DFT results

compound & space group & case & theory & remark & result \\
\hline
CaCdZn2O4 & Amm2 & - & PBEsol+SOC & - & hole conductivity effective mass (directional harmonic mean) 0.665 m_e \\
rhombohedral CoPt$_{2}$NiSi$_{2}$ & R3m, rhombohedral & at 10 GPa & SevenNet-0 (machine-learned potential) & doubtful: it relaxed to a cell whose proportions differ from the given one's by over 8% & mean atomic volume 13.2 A^3/atom \\
orthorhombic TiTa & Cmmm, orthorhombic & - & DFT (PBE) & doubtful: it includes the strain energy of another functional's geometry & energy difference ΔE with respect to the P3m1 phase -85.36 meV per atom \\
orthorhombic Hf$_{3}$MoN$_{4}$ & Pmn2$_{1}$, orthorhombic & +2.4% strain along [001], no Poisson relaxation & PET-MAD-S 1.6 (machine-learned potential) & - & energy relative to the unstrained structure 9.444 meV per atom; applied uniaxial stress (σ > 0 for tension) 11.10 GPa \\
hexagonal FePtNi$_{2}$ & P$\bar{6}$m2, hexagonal & - & DFT-LDA & - & DOS within ~0.2 eV of E$_{F}$ 1.066 states/eV per atom; mean carrier speed at the Fermi energy 2.947 10⁵ m/s; DOS spin polarization near E$_{F}$ -57.75 %; maximum local spin moment 2.574 μB \\
monoclinic ordered Sn$_{0.25}$Si$_{0.25}$Ge$_{0.5}$ & C2/m, monoclinic & biaxial ε$_{∥}$ = +1%, (001) plane & DFT (PBE) & - & mean atomic volume 26.0 A^3/atom \\
trigonal TiSiC$_{2}$ & P3m1, trigonal & - & PET-OMat-S (machine-learned potential) & - & lowest Γ-point phonon frequency excluding acoustic modes (imaginary reported as negative) 97.47 cm⁻¹ \\
monoclinic Mn$_{2}$IrCo & C2/m, monoclinic & biaxial ε$_{∥}$ = +2%, (001) plane & DFT (PBEsol) & not the ground state; doubtful & magnetic moment 0.39 μB per atom \\
monoclinic GST-225 (Ge$_{2}$Sb$_{2}$Te$_{5}$) & Cm, monoclinic & +2.4% strain along [001], no Poisson relaxation & DFT (PBEsol) & - & average distance from each atom to its closest neighbor 2.847 Å; shortest bond length from Te to its first coordination sphere 2.735 Å; longest Te–neighbour distance in the first coordination sphere 3.299 Å \\
orthorhombic MgPb$_{2}$Se$_{2}$Te & Imm2, orthorhombic & - & DFT (PBEsol) & - & longest Pb–neighbour distance in the first coordination sphere 3.247 Å \\
cubic BaZrO3 & Pm-3m & +3% biaxial strain in the (001) plane & AM05 & - & energy relative to the unstrained structure 25.99 meV per atom; mean biaxial stress (tension positive) 8.945 GPa \\
hexagonal La$_{8}$S & P$\bar{6}$2m, hexagonal & - & DFT (PBEsol) & - & mean atomic volume 31.9 A^3/atom \\